Simulation summary

formula  space group  functional  remark  result
La2Mn2O3Se2  I4/mmm  HSE06  -  optical dielectric constant 5.88; optical refractive index 2.42; Δn 0.096; normal-incidence reflectance below the band gap 0.173; optical polarizability 23.9 Å³ per formula unit
AgCrF6  P-1  r²SCAN+U  -  mean onsite force constant of the silver atoms 185 N/m; mean onsite force constant of the chromium atoms 547 N/m; mean onsite force constant of the fluorine atoms 138 N/m
BO3Sb  Cc  r2SCAN  -  refractive index nz for z-polarised light 1.799; na 1.930; n (E ∥ b) 1.947
F4PdSr  I4/mcm  r²SCAN + spin-orbit coupling  The undoped crystal's own electrons and holes change the coefficient by 10 μV/K or more up to 10¹⁸ per cm³ at 900 K, and the second set's often at heavier doping and lower temperature too. Those values hang on the gap, and on giving electrons and holes the same relaxation time. r2SCAN usually makes a gap too narrow. HSE06 gives these bands a gap of 3.58 eV; The holes are so heavy that they may hop rather than move in bands, which the calculation assumes  relaxation-time-normalized electrical conductivity of the undoped crystal parallel to the a axis at 900 K 0.00040 ×10¹⁸ per Ω m s; intrinsic c-axis conductivity per unit relaxation time (σc/τ) at T = 900 K 0.0011 ×10¹⁸ per Ω m s